## ordered In0.75Ga0.25Se [P3m1, No. 156], point defect V_In^0 (site 2 of 3), 32-atom host supercell
DFT (LDA) results
remark: doubtful
net spin moment of the cell: 0.000 μB
largest spin moment on one atom: 0.000 μB